DFT results

crystal  functional  remark  result
a single Cu adatom on Cu(100) with Co in a quarter of its top layer  r2SCAN+rVV10  not checked against measurements; the added element's arrangement is assumed  hopping diffusion barrier E$_{hop}$ along the lowest-barrier direction 0.609 eV; E$_{exch}$, barrier for swapping with a top-layer atom 0.934 eV
single Ru adatom on W(110) with Au in a quarter of its top layer  r2SCAN+rVV10  not checked against measurements; the adatom is metastable, as it's lower once it enters or rearranges the surface; the added element's arrangement is assumed  hopping diffusion barrier E$_{hop}$ along the lowest-barrier direction 1.783 eV; E$_{exch}$, barrier for swapping with a top-layer atom 0.903 eV
single Co adatom on Mo(110) with W in a quarter of its top layer  RPBE  not checked against measurements; functionals disagree on its spin; the added element's arrangement is assumed  hopping diffusion barrier E$_{hop}$ along the lowest-barrier direction 0.558 eV
isolated Cu adatom on Ru(0001) covered with 0.25 ML of N  r2SCAN+rVV10  not checked against measurements; the slab's magnetism may be an artefact; the added element's arrangement is assumed  hopping diffusion barrier E$_{hop}$ along the lowest-barrier direction 0.153 eV
Co adatom on Ta(110)  DFT-PBEsol  the same calculation in r2SCAN+rVV10 missed its lab check on barriers; functionals disagree on its spin  hopping diffusion barrier E$_{hop}$ along the lowest-barrier direction 0.569 eV